Formula  Space group  System  Theory  Remark  Specific surface energy [J/m^2]
monoclinic CdHgZnS$_3$(100)  P2$_1$  film thickness 12.0 Å  GGA-PBEsol  -  0.33
In2GaPSb2  I-4m2  (100) surface, 10.9 Å film  DFT-LDA  doubtful: it includes the strain energy of another functional's geometry  0.59